Calculated properties

compound  space group  system  functional  remark  result
GaAgPdCa  #160  on the lattice of CaPdCuGa  HSE06  -  density of states N(E) averaged over approximately EF ± 0.2 eV 0.399 states/eV per atom; Fermi-surface average of vF 8.460 10⁵ m/s
A15 V3Ge  Pm-3n  -1.5% uniaxial strain along [001]  rev-vdW-DF2  -  density of states N(E) averaged over approximately EF ± 0.2 eV 1.540 states/eV per atom; E_strain 1.225 meV atom⁻¹; tension-positive uniaxial stress -2.986 GPa
Zr2SiAsTe2  #115  +2.25% biaxial strain in the (001) plane, other dimensions held  r2SCAN+D3(BJ)  -  density of states N(E) averaged over approximately EF ± 0.2 eV 0.222 states/eV per atom; E_strain 14.23 meV atom⁻¹; average in-plane stress (tensile positive) 4.213 GPa
GaAuYMg  #216  +2% uniaxial strain along [110]  LDA  doubtful  density of states N(E) averaged over approximately EF ± 0.2 eV 0.330 states/eV per atom; Fermi-surface average of vF 8.250 10⁵ m/s
NiCuO2  #12  +0.5% biaxial strain in the (001) plane  LDA  -  density of states N(E) averaged over approximately EF ± 0.2 eV 0.363 states/eV per atom; Fermi-surface average of vF 2.343 10⁵ m/s; electron spin polarization in an energy window around EF 51.15 %; maximum site-projected spin moment 1.009 Bohr magnetons
Pd3Zr  #221  -  HSE06  -  density of states N(E) averaged over approximately EF ± 0.2 eV 0.341 states/eV per atom; Fermi-surface average of vF 2.949 10⁵ m/s
IrNbTi2  #40  -  r²SCAN  -  density of states N(E) averaged over approximately EF ± 0.2 eV 0.958 states/eV per atom
VSi2 (vanadium disilicide)  #70  -1.5% biaxial strain in the (100) plane, other dimensions held  r²SCAN  -  density of states N(E) averaged over approximately EF ± 0.2 eV 0.431 states/eV per atom; E_strain 8.715 meV atom⁻¹; average in-plane stress (tensile positive) -7.755 GPa
PtZn2SrGe  #107  on the lattice of SrMg2PtGe  r²SCAN  -  density of states N(E) averaged over approximately EF ± 0.2 eV 0.458 states/eV per atom; polarization-averaged intraband plasma energy 4.727 eV; Drude ħω_p (ab-plane component) 4.067 eV; ħω_p,c 5.828 eV; direction-averaged ρλ 15.68 10⁻¹⁶ Ω m²; ρλ figure of merit for basal-plane transport 18.85 10⁻¹⁶ Ω m²
InGaTa4C2  #187  -  r2SCAN+D3(BJ)-ATM+SOC  -  density of states N(E) averaged over approximately EF ± 0.2 eV 0.402 states/eV per atom
InV4C2As  #187  -  r2SCAN+D3(BJ)-ATM  -  density of states N(E) averaged over approximately EF ± 0.2 eV 0.607 states/eV per atom
Sc8In  I4/mmm  -  r²SCAN  -  density of states N(E) averaged over approximately EF ± 0.2 eV 1.610 states/eV per atom
Y3PdIn2Al3  P-62m  -  LDA  -  density of states N(E) averaged over approximately EF ± 0.2 eV 0.301 states/eV per atom
Zr3ScC  #221  on the lattice of ScZr3O  HSE06  doubtful  density of states N(E) averaged over approximately EF ± 0.2 eV 0.728 states/eV per atom
Cu2AgIr  #10  -  LDA  -  density of states N(E) averaged over approximately EF ± 0.2 eV 0.671 states/eV per atom; Fermi-surface average of vF 4.057 10⁵ m/s
Cd4Li5  #164  on the lattice of Li5In4  SCAN+rVV10  -  density of states N(E) averaged over approximately EF ± 0.2 eV 0.361 states/eV per atom
HfIn2Ga  I-4m2  on the lattice of HfIn2Al  PBEsol  -  density of states N(E) averaged over approximately EF ± 0.2 eV 0.329 states/eV per atom; Fermi-surface average of vF 6.918 10⁵ m/s
ErPdBi  F-43m  -  HSE06  -  density of states N(E) averaged over approximately EF ± 0.2 eV 0.020 states/eV per atom; maximum site-projected spin moment 3.022 Bohr magnetons
AgPtCd2  #123  -  r²SCAN  -  density of states N(E) averaged over approximately EF ± 0.2 eV 0.280 states/eV per atom; polarization-averaged intraband plasma energy 7.068 eV; Drude ħω_p (ab-plane component) 6.564 eV; ħω_p,c 7.980 eV; direction-averaged ρλ 11.70 10⁻¹⁶ Ω m²; ρλ figure of merit for basal-plane transport 13.05 10⁻¹⁶ Ω m²
Fe4PtNi  Cmmm  -  PBEsol+SOC  -  density of states N(E) averaged over approximately EF ± 0.2 eV 0.924 states/eV per atom; maximum site-projected spin moment 2.561 Bohr magnetons; largest magnitude of the atomic orbital moment μL 0.064 Bohr magnetons
PtTeSe  #31  -  r2SCAN+SOC  -  density of states N(E) averaged over approximately EF ± 0.2 eV 0.530 states/eV per atom
Al2TlCo3  #123  on the lattice of Co3GeAl2  PBEsol  -  density of states N(E) averaged over approximately EF ± 0.2 eV 0.610 states/eV per atom
Ga3Cu2  #164  +0.75% uniaxial strain along [0001]  MGGAC  -  density of states N(E) averaged over approximately EF ± 0.2 eV 0.347 states/eV per atom
GaZr2N  #160  -  LAK  -  density of states N(E) averaged over approximately EF ± 0.2 eV 0.367 states/eV per atom; Fermi-surface average of vF 4.969 10⁵ m/s
V3S5Se  P3m1  -  optPBE-vdW  -  density of states N(E) averaged over approximately EF ± 0.2 eV 0.456 states/eV per atom; electron spin polarization in an energy window around EF -58.77 %; maximum site-projected spin moment 0.848 Bohr magnetons
AlGa4NSb4  #160  -  HISS  -  density of states N(E) averaged over approximately EF ± 0.2 eV 0.081 states/eV per atom
Cu4AgLa  #216  -  r²SCAN  -  density of states N(E) averaged over approximately EF ± 0.2 eV 0.511 states/eV per atom; polarization-averaged intraband plasma energy 3.512 eV; direction-averaged ρλ 19.23 10⁻¹⁶ Ω m²
CaCu5-type Pt5Sr  -  +1.2% biaxial strain in the (10-10) plane  WC  -  density of states N(E) averaged over approximately EF ± 0.2 eV 0.625 states/eV per atom; E_strain 5.178 meV atom⁻¹; average in-plane stress (tensile positive) 3.712 GPa
Al3Ge  Pm-3m  -  vdW-DF2  -  density of states N(E) averaged over approximately EF ± 0.2 eV 0.457 states/eV per atom
Ir2SrB2  #70  -  r²SCAN  -  density of states N(E) averaged over approximately EF ± 0.2 eV 0.158 states/eV per atom
Sn2CaSb  #123  -1.5% biaxial strain in the (001) plane  r2SCAN+D3(BJ)  -  density of states N(E) averaged over approximately EF ± 0.2 eV 0.471 states/eV per atom; average in-plane stress (tensile positive) -1.352 GPa
PtRu  #221  -  HSE06  -  density of states N(E) averaged over approximately EF ± 0.2 eV 0.823 states/eV per atom; Fermi-surface average of vF 6.689 10⁵ m/s